Calculated properties

At the r2SCAN level, F on O's site in cubic Y2O3 in Ia-3 (net spin 1 μB at charge 0 and 0 μB at charge -1, in a metastable form at charge -1) (remark: one charge would lose its carrier to a band; the host itself traps this carrier about as well; this method missed its lab check) shows a (0/-) acceptor level above the valence band of 4.77 eV and a (0/-) acceptor level below the conduction band of -0.10 eV.
At the HSE06 level, Tc_Mg in magnesium oxide (μ_tot(q = +1) = 2 μB, μ_tot(q = 0) = 1 μB) shows a (+/0) donor level above the valence band of 4.10 eV and a (+/0) donor level below the conduction band of 2.44 eV.
According to HISS, Au_Ga in gallium arsenide (μ_tot(q = -1) = 1 μB, μ_tot(q = -2) = 0 μB) (remark: this method missed its lab check) has a (-/2-) double acceptor level above the valence band of 0.85 eV and a (-/2-) double acceptor level below the conduction band of 0.87 eV.
At the G0W0@r2SCAN + r2SCAN relaxation energies level, interstitial Si in InAlP2 in P-4m2 (remark: a lower state may be missing; a charge may not be stable; not converged with the cell's size; not checked against measurements) shows a (0/-) acceptor level above the valence band of 2.22 eV and a (-/2-) double acceptor level above the valence band of 2.27 eV.
At the r2SCAN level, Ag_Ga in CuAu-type In₀.₅Ga₀.₅As (μ_tot(q = -1) = 1 μB, μ_tot(q = -2) = 0 μB) (remark: one charge would lose its carrier to a band; this method missed its lab check) shows a (-/2-) double acceptor level above the valence band of 0.40 eV and a (-/2-) double acceptor level below the conduction band of -0.10 eV.
At the r2SCAN with HSE06 band edges level, B on N's site in ScAl7N8 in Cm (an ordered alloy, on the 2a site with 4 Al neighbours at a mean 1.94 Å) (remark: an unsure finite-size correction; the host's gap may be too narrow) shows a (6+/5+) transition level above the valence band of 0.72 eV, a (6+/5+) transition level below the conduction band of 4.62 eV, a (5+/4+) transition level above the valence band of 1.14 eV and a (5+/4+) transition level below the conduction band of 4.21 eV.
According to r2SCAN+rVV10 with HSE06 band edges + a polaron self-interaction correction, Clᵢ in tetragonal ordered Mg₀.₅Zn₀.₅Se in P-4m2, tetragonal (alloy with an ordered atomic arrangement) (remark: a lower state may be missing; a charge may not be stable; the host's gap may be too narrow; the guest may have taken a host atom's site) has a (+/0) donor level above the valence band of 1.49 eV and a (+/0) donor level below the conduction band of 1.45 eV.
According to r2SCAN+rVV10 with spin–orbit coupling, Re substituting for Mo next to O substituting for Te in free-standing single-layer 2H-MoTe₂ (remark: such values missed their lab check) has a (+/0) donor level above the valence band of 0.39 eV, a (+/0) donor level below the conduction band of 0.65 eV, an ε(+1/0) vs. vacuum of -4.56 eV, a (0/-) acceptor level above the valence band of 1.14 eV, a (0/-) acceptor level below the conduction band of -0.10 eV and an ε(0/-1) vs. vacuum of -3.80 eV.
At the DD-r2SCAN level, the Cᵢ–Si_C complex in diamond (carbon) (most favourable atomic arrangement for each defect charge) shows a (+/0) donor level above the valence band of 0.92 eV, a dε(+1/0)/dP, referenced to the VBM of 1 meV/GPa and a pressure coefficient of the depth of the (+1/0) charge transition level below the conduction band edge of 5 meV/GPa.
At the r2SCAN+rVV10 with HSE06 band edges level, interstitial C in Al4Sb3As in P-43m (an ordered alloy) (remark: a lower state may be missing; spin-orbit coupling matters here, and is left out; a charge may not be stable) shows a (0/-) acceptor level above the valence band of 0.98 eV, a (0/-) acceptor level below the conduction band of 0.45 eV, a (-/2-) double acceptor level above the valence band of 1.13 eV and a (-/2-) double acceptor level below the conduction band of 0.29 eV.
At the G0W0@r2SCAN + r2SCAN relaxation energies level, interstitial Mo in monoclinic ZrO2 in P21/c (remark: a lower state may be missing; less sure for a partly filled d or f shell; a charge may not be stable; the host's gap may be too narrow; not converged with the cell's size; not checked against measurements) shows a (-/2-) double acceptor level above the valence band of 5.01 eV.
At the DD-r2SCAN level, Alᵢ in alpha-aluminum oxide (μ_tot(q = +2) = 1 μB, μ_tot(q = +1) = 0 μB) (remark: one charge is never the lowest (negative U)) shows a (2+/+) double donor level above the valence band of 7.46 eV and a (2+/+) double donor level below the conduction band of 2.69 eV.
At the DD-RSH-CAM level, La_Ti in tetragonal BTO in P4mm, tetragonal (remark: the perfect host is probably unstable at 0 K; less sure for a partly filled d or f shell; this method missed its lab check) shows a (+/-) transition level above the valence band of 1.15 eV and a (+/-) transition level below the conduction band of 3.17 eV.
At the HSE06 level, Wᵢ in cubic ordered Mg₀.₇₅Cd₀.₂₅Te in P-43m, cubic (alloy with an ordered atomic arrangement) (remark: a lower state may be missing; spin-orbit coupling matters here, and is left out; less sure for a partly filled d or f shell; the host's gap may be too narrow; this method missed its lab check) shows a (3+/2+) triple donor level above the valence band of 0.76 eV and a (3+/2+) triple donor level below the conduction band of 1.99 eV.
At the DD-PBE0 on r2SCAN geometries level, an Ni atom inserted into amorphous Zr₂Al₂O₇ (averaged over the lowest-energy site in each cell) (remark: not checked against measurements; a learned potential made the glass) shows a (3+/2+) triple donor level above the valence band of 1.17 eV and a (2+/+) double donor level above the valence band of 3.76 eV.
Experiment gives ZnS (zinc blende, F-43m) a defect level below the conduction band of 0.18 eV (single crystal, for Al, donor, heavily doped, carrier density vs temperature). According to HSE06 + a hydrogenic model with r2SCAN's band mass, Al on Zn's site in zinc-blende ZnS in F-43m (remark: the host's gap may be too narrow; this method missed its lab check) has a (+/0) donor level above the valence band of 3.34 eV and a (+/0) donor level below the conduction band of 0.04 eV.